DFT results

crystal  symmetry  theory  theoretical smallest direct band-gap energy Eg,dir [eV]
Cu2 Rb2 S4 Ti1  P4₂/mcm  HSE06  2.99